First-principles data

## GaAs in F-43m, B on Ga's site at the As core of the 90° Shockley partial, Burgers vector 1/6⟨112⟩, line along ⟨110⟩, glide plane (111), core structure: glide set, with the double-period reconstruction, one defect per 16.0 Å of line
r2SCAN results
nearest-neighbor distance of B at the dislocation core, charge state 0: 2.11 angstrom
Löwdin Q(B), core site, charge state 0: -0.41 e
lowest-energy site to core center distance (q = 0): 4.3 angstrom
excess Voronoi volume of its most stable site in the clean dislocation core, for charge state 0: -3.6 %